crystal; symmetry; case; functional; remark; result
Mg₃Pt₆CoNi₂; C2/m; -; LDA; -; "electronic density of states near the Fermi level (within about 0.4 eV) 0.885 states/eV per atom; spin polarisation in the vicinity of the Fermi level -26.61 %; largest single-site spin moment (m_max) 1.674 μB"
Mo₂SSe₂Te; R3m; -2.4% isotropic strain within the (0001) plane; HSE06+D3(BJ); -; calculated lowest direct bandgap 1.392 eV
Cu2HgGeS2Te2; Fmm2; -0.8% biaxial strain in the (010) plane; HSE06; doubtful; calculated lowest direct bandgap 0.635 eV
Ga3Al4As7; I-4m2; -; LDA; doubtful: it includes the strain energy of another functional's geometry; enthalpy of formation -0.4 eV/atom